Computed values

PBE gives a (110) slab of tetragonal InLiO (P4/mmm) (8.3-Å-thick slab) a surface energy γ of 0.5 J/m².
LDA predicts that a (11-20) slab of rhombohedral AlCu (R-3m) (6.9-Å-thick slab) (remark: doubtful: it includes the strain energy of another functional's geometry) has a surface energy γ of 1.4 J/m².
PBE gives the (110) surface of HfVO4 (I41md) (9.5 Å film) a surface energy γ of 0.6 J/m².
PBEsol gives the (100) surface of NaLiAsPN4 (I-4) (12.4 Å film) a surface energy γ of 1.8 J/m².
MACE-MPA-0 (machine-learned potential) gives a (100) slab of tetragonal K2CdSiSe4 (I-4) (7.5-Å-thick slab) a surface energy γ of 0.2 J/m².
r2SCAN+D3(BJ) gives a (11-20) slab of trigonal In2AlP2As (P3m1) (10.4-Å-thick slab) (remark: doubtful: it includes the strain energy of another functional's geometry) a surface energy γ of 0.9 J/m².
r2SCAN predicts that a (10-10) slab of rhombohedral Nb2CN (R-3m) (3.6-Å-thick slab) (remark: doubtful: it includes the strain energy of another functional's geometry) has a surface energy γ of 2.4 J/m².
MEAM (force field) predicts that a (100) slab of tetragonal Pd3Cu (I4/mmm) (7.6-Å-thick slab) has a surface energy γ of 1.6 J/m².
WC predicts that a (001) slab of scheelite zirconium germanate (10.5-Å-thick slab) (remark: doubtful: it includes the strain energy of another functional's geometry) has a surface energy γ of 1.2 J/m².
PET-MAD-S 1.6 (machine-learned potential) gives a (100) slab of tetragonal Sc3Pb (I4/mmm) (4.3-Å-thick slab) a surface energy γ of 1.2 J/m².
SevenNet-l3i5 (machine-learned potential) predicts that a (100) slab of orthorhombic FeSbAs (Pmn21) (4.6-Å-thick slab) has a surface energy γ of 0.9 J/m².
MEAM (force field) predicts that a (110) slab of cubic MnCoNi2 (F-43m) (4.0-Å-thick slab) has a surface energy γ of 1.6 J/m².